rhombohedral Bi in R-3m, (10-11) surface, 18.9 Å film by PBE → mean distance to the nearest neighbour 3.101 Å, distance between the film's outermost nuclei 17.29 Å, shortest distance between two atoms 3.097 Å
orthorhombic intermetallic NbW<sub>2</sub> in Cmmm, (010) face, 4.5-Å-thick slab by PBE → mean distance to the nearest neighbour 2.634 Å, distance between the film's outermost nuclei 2.329 Å, shortest distance between two atoms 2.553 Å
rhombohedral AuSbTe<sub>2</sub> in R3m, (11-20) face, 4.1-Å-thick slab by PBE → mean distance to the nearest neighbour 2.702 Å, distance between the film's outermost nuclei 2.456 Å, shortest distance between two atoms 2.660 Å
monoclinic TeSe in C2, (100) face, 11.1-Å-thick slab by PBEsol → mean distance to the nearest neighbour 2.700 Å, distance between the film's outermost nuclei 9.074 Å, shortest distance between two atoms 2.633 Å
trigonal TiCrSe<sub>2</sub> (titanium chromium selenide) in P-3m1, (11-20) face, 7.1-Å-thick slab by PBEsol → mean distance to the nearest neighbour 2.483 Å, distance between the film's outermost nuclei 5.835 Å, shortest distance between two atoms 2.419 Å
hafnon (HfSiO<sub>4</sub>), (110) face, 7.0-Å-thick slab by PBE → mean distance to the nearest neighbour 1.740 Å, distance between the film's outermost nuclei 6.610 Å, shortest distance between two atoms 1.645 Å
orthorhombic NiGe in Pnma, (100) surface, 5.3 Å film by PBEsol → mean distance to the nearest neighbour 2.329 Å, distance between the film's outermost nuclei 4.662 Å, shortest distance between two atoms 2.296 Å
trigonal CdZnO<sub>2</sub> (cadmium zinc oxide) in P3m1, (11-20) face, 8.4-Å-thick slab by PBEsol → mean distance to the nearest neighbour 1.980 Å, distance between the film's outermost nuclei 7.155 Å, shortest distance between two atoms 1.863 Å
TiSi<sub>2</sub> (titanium silicide), (001) surface slab, thickness ≈ 7 Å, Al substituted for the outermost Si by PBEsol → mean distance to the nearest neighbour 2.538 Å, height between the outermost atoms 5.873 Å, distance from a replaced site to the nearest atom of the rest of the film 2.560 Å
4H-CdI<sub>2</sub>, two-dimensional crystal, 3 monolayers by PBE+D3(BJ) → mean distance to the nearest neighbour 2.999 Å, height between the outermost atoms 17.20 Å, mean spacing of the layers 6.865 Å
monoclinic CsRbGa<sub>2</sub>S<sub>4</sub> (cesium rubidium gallium sulfide) in C2, (100) face, 14.1-Å-thick slab by PBE → mean distance to the nearest neighbour 2.585 Å, distance between the film's outermost nuclei 12.46 Å, shortest distance between two atoms 2.298 Å
monoclinic Ga<sub>4</sub>PAsSb<sub>2</sub> in Cm, (010) face, 10.3-Å-thick slab by PBEsol → mean distance to the nearest neighbour 2.442 Å, distance between the film's outermost nuclei 9.044 Å, shortest distance between two atoms 2.316 Å
L10 NiPt in P4/mmm, (110) face, 5.8-Å-thick slab by PBE → mean distance to the nearest neighbour 2.599 Å, distance between the film's outermost nuclei 3.774 Å, shortest distance between two atoms 2.581 Å
rhombohedral MgScAlO<sub>4</sub> (magnesium scandium aluminum oxide) in R3m, (11-20) face, 6.5-Å-thick slab by PBEsol → mean distance to the nearest neighbour 1.887 Å, distance between the film's outermost nuclei 5.250 Å, shortest distance between two atoms 1.771 Å
RhGe (rhodium germanide), (001) surface slab, thickness ≈ 10 Å, Si substituted for the outermost Ge by PBE → mean distance to the nearest neighbour 2.409 Å, height between the outermost atoms 7.955 Å, distance from a replaced site to the nearest atom of the rest of the film 2.328 Å
NiAs-type CrTe in P6<sub>3</sub>/mmc, (10-10) face, 7.1-Å-thick slab by PBE → mean distance to the nearest neighbour 2.823 Å, distance between the film's outermost nuclei 5.933 Å, shortest distance between two atoms 2.820 Å